Simulation summary

F-terminated m-HfO2(-111) (18.3 F nm⁻²), ligand transfer F* + Htfac → tfac* + HF (tfac = trifluoroacetylacetonate), which hands tfac to a top Hf atom (originally bonded to 5 F and 3 O), 1.31 nm² cell by HSE06-D3(BJ)//r2SCAN+rVV10 (remark: r2SCAN+rVV10 missed its lab check on barriers; includes a rearrangement after desorption; the barrier may be largely the molecule's release from another site; the starting site has a lower form; the surface is metastable, as it has a lower form) -> overall barrier including desorption (largest rise from any state to a later one) 1.61 eV
aqueous conversion of [Ce(C6H6O7)(H2O)6]⁺ (capped square antiprismatic, doublet, ligand bound by 1 alcohol OH and 2 carboxyl O, protonated at carboxyl O and coordinated alcohol O) to [Ce(C6H6O7)(H2O)5]⁺ (dodecahedral, doublet, ligand bound by 1 alcohol OH and 2 carboxyl O, protonated at carboxyl O and coordinated alcohol O), balanced by liquid water; ligand, in any protonation state: citrate by PBE0-D3(BJ)/SMD//B3LYP-D4 with no outer waters (remark: not checked against measurements) -> standard Gibbs energy change at 25 °C -7.8 kJ mol⁻¹
diamond-cubic Ge, Au_Ge center, at the measured lattice, charge -2, spin 1/2, about Cs symmetry, nucleus: Ge with 3 Ge at 2.43 to 2.46 Å and 1 Au at 2.45 Å, with the most spin by DD-PBE0 on HSE06 geometries (remark: sensitive to the k-mesh) -> net unpaired spin inside the atomic Voronoi polyhedron 0.165 electrons
wurtzite AlN, Hf_Al–V_N, charge 0, spin 1, about Cs symmetry, nucleus: Al with 3 N at 1.89 to 1.92 Å, 2.84 Å from the atom with the most spin by HSE06 (remark: the isotropic part lacks core polarization) -> ²⁷Al isotropic hyperfine coupling constant 82.2 MHz, axial part b of the aluminum-27 hyperfine interaction (A∥ = A_iso + 2b) 8.10 MHz
zinc-blende GaP, Cr_Ga center, charge -1, 4 unpaired electrons, no free-carrier scattering, 1e20 defects/cm³ by HSE06 (partly with r2SCAN force constants) + T-matrix and Boltzmann transport (remark: the same calculation in r2SCAN missed its lab check on dopants that give free carriers; the defect's scattering is probably a little low; leaves out scattering by the defect's spin or reorientation; rough, as its electronic state depends on the k-points) -> mean phonon scattering rate at 0.5 THz due solely to defect-induced IFC changes 0.20 ns⁻¹, mean phonon scattering rate at 1 THz due solely to defect-induced IFC changes 5.6 ns⁻¹, mean phonon scattering rate at 1.5 THz due solely to defect-induced IFC changes 96 ns⁻¹, mean phonon scattering rate at 2 THz due solely to defect-induced IFC changes 120 ns⁻¹, mean phonon scattering rate at 3 THz due solely to defect-induced IFC changes 69 ns⁻¹
adsorbate-free Ir(111) surface, ordered monolayer of the thiol C11H25NS (R-SH → RS* + ½ H2, R = 11-aminoundecyl) by r2SCAN+rVV10 on rev-vdW-DF2 geometries (remark: not checked against measurements; a thicker slab probably binds a little more strongly; a small difference, which magnifies errors) -> ΔE_rxn per additional molecule for a coverage change from 3.93 to 4.49 nm⁻² (exothermic if negative) -2.7 eV, ΔE_rxn per additional molecule for a coverage change from 4.49 to 5.24 nm⁻² (exothermic if negative) -1.2 eV
bare wurtzite ZnO(10-10), ordered monolayer of the phosphonic acid C6H7O3P (R-PO(OH)2 → RPO3H* + H*, R = phenyl, H* on a surface anion), 2.98 molecules per nm², 1 per cell by rev-vdW-DF2 (remark: not checked against measurements) -> grafting energy per molecule from the vapour onto the ungrafted surface (favourable when negative) -3.52 eV, grafting energy per unit area from the vapour onto the ungrafted surface (negative = favourable) -10.5 eV/nm²
the aqueous cleavage of the Hf-O bond of Hf(OH)3-OY(OH)2(H2O) (a cluster model of doped or mixed HfO2) by HF, 3 further explicit waters, etchant at 1 mol/L, a path on which the metal first binds the new group by PBE0-D3(BJ)/SMD//B3LYP-D4 (remark: this method missed its lab check; the change with temperature is unreliable; a structure keeps a stray imaginary mode; the metal has fewer neighbors than in many solids, so may react far more easily than its film; the metal may hold too few waters; ωB97M-V's barriers on metals are below measured ones; forms with a further bridge, which can be much lower, were left out) -> log10 k (Eyring, per bond, k in s⁻¹, 80 °C, 1 M etchant) 5.6
reaction AlH3(N(CH3)3)* → AlH3* + N(CH3)3* on Al-terminated θ-CuAl2(001) precovered with 6.2 I per nm², 1.46 nm² cell by optB88-vdW//rev-vdW-DF2 (remark: the same calculation in rev-vdW-DF2 missed its lab check on clean surfaces' barriers; the layer rearranges into a higher form than its reference, and a lower one may exist; the surface itself rearranges; no saddle, and the path may rise further) -> activation energy along the proposed path, from the adsorbed reactant 0.95 eV
the reaction Ru(C2H5)Cp(CO)2* → Ru(C2H5)Cp(CO)* + CO* on Ru(10-15) precovered with 11.8 H per nm², 1.69 nm² cell by harmonic transition-state theory on optB88-vdW//rev-vdW-DF2 (remark: the same calculation in rev-vdW-DF2 missed its lab check on clean surfaces' barriers; the saddle has no imaginary mode on a rigid slab; may be too fast, as any rise to the separated fragments isn't counted) -> log10 k_fwd (s⁻¹) at 200 °C 10.1, log10 k_fwd (s⁻¹) at 300 °C 10.5, log10 k_fwd (s⁻¹) at 400 °C 10.8, log10 of the reactive sticking coefficient at 300 °C, neglecting site blocking by the layer 0.0
4H-SiC (P63mc), vacancy of C next to interstitial H, on the hexagonal site of C, net spin 1 μB at charge +2 and 0 μB at charge +1, in a metastable form at charge +1 by DD-r2SCAN (remark: one charge is never the lowest (negative U); such values missed their lab check) -> vertical photoluminescence energy for electron capture at charge +2 1.85 eV, optical ionization energy (vertical) for electron detrapping from charge +1 3.21 eV, vertical emission energy for radiative hole capture at charge state +1 0.29 eV, vertical photoionization energy for hole emission from charge state +2 1.65 eV
amorphous gallium zinc oxide with an atomic Ga:Zn ratio of 1:5, Zn atom (with a share of the trapped electrons; neighbours O at 1.96, 1.97 and 2.04 Å; nearest metal Zn at 2.51 Å; 1.63 Å from the defect) at an O vacancy (charge 0; the missing O was bonded to 1 Ga and 3 Zn; nearest metals Zn at 1.5 Å, Zn at 1.6 Å, Zn at 1.6 Å, Ga at 2.6 Å and Zn at 3.2 Å) by r2SCAN (remark: not checked against measurements; a learned potential made the glass; with the core hole its sign may differ) -> Zn 1s binding energy shift in the initial-state approximation, relative to the Zn mean in the pristine film 0.46 eV, initial-state chemical shift of the Zn 1s XPS binding energy from the same atom's defect-free value 0.42 eV
the gas-phase abstraction Ti(CH3)2Cp2 + NH2 → Ti(CH2)(CH3)Cp2 + NH3 by ωB97X-D3(BJ) -> Δ‡S at 298 K and 1 bar (doublet PES, referenced to separated reactants) -140.9 J/(mol K), change in zero-point energy on going from the free reactants to the doublet transition state -0.2 kJ mol⁻¹
the 180° domain wall on (21-30) in wurtzite CuBr, an IDB* with a kink every 2½ cells, whose step moves those kinks, at -3% biaxial strain across the polar axis by HSE06 on r2SCAN+rVV10 geometries (remark: not checked against measurements; small changes of the gap are unreliable) -> calculated energy gap (of a single domain, on the supercell's k-mesh) 2.2 eV, calculated energy gap (with the walls, on the supercell's k-mesh) 2.1 eV, valence band edge relative to the single-domain value -0.05 eV, conduction band edge relative to a single domain's -0.19 eV
SiGe (F-43m) with 6.25% of the Si atoms replaced by V (1.5×10²¹ cm⁻³), ordered alloy, periodic array of neutral dopants, at the undoped r2SCAN lattice, no spin-orbit coupling by r2SCAN (remark: not checked against measurements) -> V contribution to the conduction band minimum 19 %, CBM spin splitting (minority − majority) 0.021 eV
wurtzite GaN (P63mc), interstitial Au, charge 0, spin 1/2, about C1 symmetry, nucleus: N with 3 Ga at 1.92 to 1.95 Å and 1 Au at 2.04 Å, 2.7 Å from the atom with the most spin by HSE06 -> p contribution to the site's PAW-sphere spin magnetisation 0.080 electrons
an extra Ir atom in amorphous Zn2SiO4, charge +3, mean over cells' lowest sites by r2SCAN (remark: a learned potential made the glass) -> Bader partial charge of iridium 1.33 e, net spin moment 1 μ_B
oxygen interstitial near the heterointerface of an amorphous Al2O3 film on amorphous InGaZn4O7, 5.1 Å into the amorphous Al2O3 from interface 1, bonded to 3 Al at charge 0, bonded to 3 Al at charge -2 by HISS (remark: one site in one model; the defect moves or rebonds away from this site; the same calculation in HSE06 missed its lab check) -> trap energy ET − EV for the 0/-1 transition, with respect to the a-InGaZn4O7 valence band 2.50 eV
interstitial Rh in amorphous Hf2Si2O5N2, charge +1, mean over cells by DD-PBE0 on r2SCAN geometries (remark: not checked against measurements; a learned potential made the glass) -> barrier to diffuse 10 Å from its lowest-energy site 2.04 eV
dissociation of adsorbed SiHCl3 into adsorbed SiHCl2 and Cl on CO-precovered Ni/Si-terminated NiSi(111) (8.6 CO/nm²), 1.16 nm² cell by RPBE//rev-vdW-DF2 (remark: the surface itself rearranges; the layer rearranges into a higher form than its reference, and a lower one may exist; the barrier may be too high, as the path starts above the reactants' lowest state; further bonds break past the saddle) -> ETS − E(separately adsorbed products) 2.51 eV
amorphous InGaZnO_x (In/Ga/Zn molar ratio 3/2/1), In atom (bonded to 6 O; 3.37 Å from the defect) at an O vacancy (charge +2; the missing O was bonded to 1 In, 1 Ga and 2 Zn; nearest metals Ga at 2.3 Å, Zn at 2.3 Å, Zn at 2.5 Å, In at 2.6 Å and Zn at 3.1 Å) by LAK on r2SCAN geometries (remark: such values missed their lab check, which had only other elements; a learned potential made the glass) -> ¹¹⁵In quadrupolar coupling constant C_Q 264 MHz
ordered AlSb0.5As0.5 (P-4m2), C_As center, an ordered alloy by HSE06 (remark: spin-orbit coupling matters here, and is left out; may be too deep; not checked against measurements) -> (0/−) level relative to the valence band maximum 0.08 eV, (0/−) level's depth below the conduction band minimum 1.26 eV
amorphous indium gallium oxide with an atomic In:Ga ratio of 1:2, Ga atom (bonded to 5 O; 3.82 Å from the defect) at interstitial H (charge -1; as H on metal; nearest metals In at 1.8 Å, Ga at 1.9 Å, Ga at 2.6 Å, In at 2.7 Å and Ga at 3.2 Å) by r2SCAN (remark: not checked against measurements; a learned potential made the glass; usually not the lowest form at this charge; without the cell's charged background, about 0.2 eV higher per unit of positive charge; with the core hole its sign may differ) -> Ga 1s binding energy shift in the initial-state approximation, relative to the Ga mean in the pristine film 0.00 eV, initial-state chemical shift of the Ga 1s XPS binding energy from the same atom's defect-free value -0.03 eV
Rh-site Ta at the [1-10] symmetric tilt Σ3 (111) grain boundary in CsCl-type RhAl, one solute atom per 0.61 nm² by RPBE (remark: not checked against measurements) -> lowest segregation energy, referenced to a substitutional site in bulk RhAl (negative values favour segregation) -1.61 eV
wurtzite ZnO(0001) capacitor with short-circuited Cu(111) electrodes, 8 cation planes thick, fcc Cu strained to fit the film, abrupt single-domain model by RPBE on r2SCAN+rVV10 geometries (remark: not checked against measurements; sensitive to the k-mesh; a band edge is near the Fermi level in r2SCAN+rVV10, so carriers may spill into the film) -> out-of-plane electric field Ez inside the film (negative if antiparallel to P) 2.6 MV/cm
MgO (Fm-3m), Sb_Mg center, charge -1, no free-carrier scattering, 1e20 defects/cm³ by r2SCAN + T-matrix and Boltzmann transport (remark: this method missed its lab check on dopants that give free carriers; the defect's scattering is probably a little low; may not be converged in the phonon mesh) -> lattice thermal conductivity at 300 K with defect scattering from force-constant changes only 25.3 W/(m·K)
HfZrO4 (Pc), La on Zr's site next to W on Hf's site, polar orthorhombic phase, Hf and Zr in alternate (001) planes, charge +1, atom: O with 1 W at 1.84 Å, 1 Hf at 2.36 Å and 1 Zr at 2.39 Å, 1.8 Å from the defect by HSE06 ΔSCF on r2SCAN geometries (remark: such values missed their lab check) -> oxygen 1s core-electron binding energy minus its value at the same site in the defect-free lattice 1.17 eV, O 1s core-level binding energy shift relative to the average over O sites in the perfect crystal 0.93 eV
reaction Mo(CH2CHCH2)Cp(CO)2* → MoCp(CO)2* + CH2CHCH2* on Mo(321) precovered with 10.8 NH per nm², 1.67 nm² cell by RPBE//rev-vdW-DF2 (remark: only an estimate, as no saddle converged) -> transition-state energy relative to the gas-phase reactant 2.51 eV
clean m-ZrO2(-111), surface Zr atom (bonded to 6 O, and to F of the adsorbate; 1.3 Å below the adsorbate-free surface's top heavy atom) beside reacted SiMe3F (split into C3H9Si (on O) and F (on Zr)), coverage 0.75 per nm² by r2SCAN on r2SCAN+rVV10 geometries (remark: other products may be lower) -> Zr Bader charge (ground state) 2.67 e, Bader charge on Zr in the core-hole state, including the charge of the hole 2.73 e
(100)-oriented Si0.5Ge0.5 with a 2×1 surface whose dimer atoms each carry one Cl, etch step H(g) → H (on the site's neighbour Si), with the surface's Si-Si parted (the first reaction of H• near the Ge-Si back bond of (*Ge)(*Si)(*SiCl)GeCl), near the site: one Si that starts bonded to Si at 2.35, Si at 2.37, Si at 2.38 and Ge at 2.41 Å, 1.22 nm² cell by transition-state theory on r2SCAN+rVV10 (remark: this method missed its lab check on barriers; another bond may react more easily; one random arrangement of the alloy; semilocal DFT tends to lower or remove radicals' barriers; the saddle may be that of another motion) -> log10 reaction rate (s⁻¹ per free site, from gas, 1 Torr, 25 °C) 5.6, log10 reaction rate (s⁻¹ per free site, from gas, 1 Torr, 250 °C) 5.5, log10 reaction rate (s⁻¹ per free site, from gas, 1 Torr, 600 °C) 5.4
amorphous indium zinc oxide with an atomic In:Zn ratio of 1:1, O atom (neighbours Zn at 1.91 Å (which has 4 O), Zn at 2.00 Å (4 O), Zn at 2.01 Å (4 O), In at 2.13 Å (4 O); 2.89 Å from the defect) at an O vacancy (charge 0; the missing O was bonded to 1 In and 2 Zn; nearest metals Zn at 1.4 Å, Zn at 1.7 Å, In at 1.9 Å, Zn at 3.4 Å and Zn at 3.5 Å), 1 eV broadening, energy scale calibrated to ZnO's measured peak by r2SCAN with half a core hole (remark: not checked against measurements; a learned potential made the glass) -> σ_peak (O K-edge absorption, 1st of 2 peaks) 0.96 Mb, oxygen K-edge photoabsorption cross section at peak 2 of 2 1.22 Mb
amorphous indium zinc oxide with an atomic In:Zn ratio of 1:3, O atom (bonded to 1 In and 3 Zn; 3.60 Å from the defect) at an O vacancy holding one H (charge -1; as H on metal; the missing O was bonded to 1 In and 3 Zn; nearest metals In at 1.7 Å, Zn at 1.9 Å, Zn at 2.0 Å, Zn at 2.2 Å and Zn at 3.1 Å) by r2SCAN (remark: not checked against measurements; a learned potential made the glass; it may ionize in a larger cell; metals trap two of the electrons, and in HSE06 such forms are almost never as stable as charge +1; without the cell's charged background, about 0.2 eV higher per unit of positive charge; with the core hole its sign may differ) -> O 1s binding energy shift in the initial-state approximation, relative to the O mean in the pristine film -0.49 eV, initial-state chemical shift of the O 1s XPS binding energy from the same atom's defect-free value -0.29 eV